Formula & Space group & Case & Method & Remark & Magnetization M [μB per atom] & measured \\
\hline
PdPtNi$_{8}$ & P4/m, tetragonal & - & DFT-HSE06 & doubtful: it relaxed to a cell whose proportions differ from the given one's by over 8% & 0.74 & - \\
paramontroseite VO$_{2}$ & - & strained +1.8% in shear between [001] and [100] & DFT (LDA) & - & 0.33 & - \\
ScPdCoIn & F$\bar{4}$3m, cubic & - & DFT (LDA) & - & 0.00 & - \\
ScNiCoIn & F$\bar{4}$3m, cubic & lattice fixed to that of ScIrCoIn & DFT-HSE06 & - & 0.33 & - \\
NiO & R$\bar{3}$m, rhombohedral & -0.75% uniaxial strain parallel to [11$\bar{2}$0] & DFT-r2SCAN & - & 0.00 & - \\
C15 LaCo2 & Fd-3m & - & DFT-r2SCAN & - & 0.52 & - \\
ErSF & P4/nmm, tetragonal & - & PBEsol+U & not the ground state & 1.00 & - \\
Ce$_{3}$GaN & Pm$\bar{3}$m, cubic & - & PBEsol+SOC & - & 0.31 & - \\
CaCo$_{2}$O$_{6}$ & P$\bar{3}$1m, trigonal & - & optB86b-vdW & - & 0.45 & - \\
Cu3Au-type Mn$_{3}$Ge & - & +2% biaxial (001) strain at constant perpendicular cell length & DFT-r2SCAN & - & 2.40 & unstrained Mn3Ge (D0_22, I4/mmm): saturation moment per atom = 0.23 μB (298 K, composition Mn3.4Ge) \\
Ni$_{3}$V$_{2}$O$_{8}$ & Cmce, orthorhombic & - & DFT-HSE06 & - & 0.46 & - \\
W2CoIr3 & R-3m & - & DFT-PBEsol & not the ground state & 0.22 & - \\
WRu & Pm$\bar{3}$m, cubic & - & PBEsol+SOC & doubtful & 0.33 & - \\
CoNiTe$_{2}$O$_{2}$ & P4mm, tetragonal & biaxial ε$_{∥}$ = -2.4%, (001) plane & PBEsol+SOC & - & 0.13 & - \\
Nb$_{3}$Ru$_{6}$Mn$_{2}$Fe & Immm, orthorhombic & - & DFT-PBEsol & - & 1.05 & - \\
FeMo$_{3}$Al$_{2}$ & P3m1, trigonal & - & DFT-r2SCAN & not the ground state & 0.35 & - \\
VRuPtAu & Pmmm, orthorhombic & +3% biaxial (100) strain at constant perpendicular cell length & DFT-r2SCAN & doubtful & 0.06 & - \\
TiCoGe & P$\bar{6}$2m, hexagonal & -3.6% uniaxial strain parallel to [11$\bar{2}$0] & DFT (LDA) & - & 0.00 & - \\
Y$_{2}$Mn$_{3}$FeAl$_{4}$C$_{2}$ & Fmmm, orthorhombic & - & DFT-PBEsol & - & 0.18 & - \\
CoFI & P2$_{1}$/m, monoclinic & - & HISS & - & 1.00 & - \\
BaOsAsO$_{6}$ & P312, trigonal & - & BLYP & not the ground state & 0.11 & - \\
α′-CoFe & - & biaxial ε$_{∥}$ = -3%, (111) plane & DFT-HSE06 & - & 2.48 & unstrained CoFe (Pm-3m): saturation moment per atom = 2.5 μB (0 K) \\
FeLiO6Zr2 & R3, #146 & - & DFT-PBEsol & - & 0.50 & - \\
SnVS4 & R3m & - & DFT (LDA) & doubtful: it relaxed to a cell whose proportions differ from the given one's by over 8% & 0.00 & - \\
spinel MgV2O4 & Fd-3m & +1.6% uniaxial strain along [001], other dimensions held & DFT-r2SCAN & not the ground state & 0.57 & - \\
Co$_{3}$Ni & Pm$\bar{3}$m, cubic & - & DFT-HSE06 & - & 1.55 & - \\
Fe$_{4}$CoSn & P4/mmm, tetragonal & - & DFT (LDA) & - & 1.74 & - \\
FeTaTeSe2 & Pm & - & DFT (LDA) & not the ground state & 0.46 & - \\
Cd$_{2}$MnS$_{3}$ & P6$_{3}$mc, hexagonal & biaxial ε$_{∥}$ = +3%, (11$\bar{2}$0) plane & LDA+U & not the ground state & 0.83 & - \\
SnGeMnTe4 & Cm & - & MGGAC & - & 0.58 & - \\
CuAl2-type FeGe$_{2}$ & - & -1.6% uniaxial strain parallel to [001] & r²SCAN+rVV10 & - & 0.55 & - \\
CrPb$_{4}$ & Im$\bar{3}$m, cubic & - & DFT-r2SCAN & not the ground state & 0.69 & - \\